Computed values

[r²SCAN+rVV10] non-crystalline Al2O3 with 7.2 surface OH groups per square nanometer, (cyclopentadienyl)indium adsorbed on a full inhibitor layer of (dimethylamino)trimethylsilane (bound by SiMe3(NMe2) + H* → SiC3H9* + C2H7N; 2.7 per nm²), 1.11 nm² cell (remark: one patch of a glass that a learned potential made; the slab has a lower form): d_min(C_molecule–H_surface) = 2.22 Å, elevation of the precursor's In above the highest non-hydrogen atom of the undisturbed layer = 0.3 Å, net Bader charge of the adsorbed molecule = 0.06 e
[r²SCAN+rVV10] non-crystalline SiO2 with 4.1 surface OH groups per square nanometer, bis(cyclopentadienyl)nickel adsorbed, 1.45 nm² cell (remark: one patch of a glass that a learned potential made; the slab has a lower form): d_min(C_molecule–H_surface) = 2.17 Å, net Bader charge of the adsorbed molecule = 0.05 e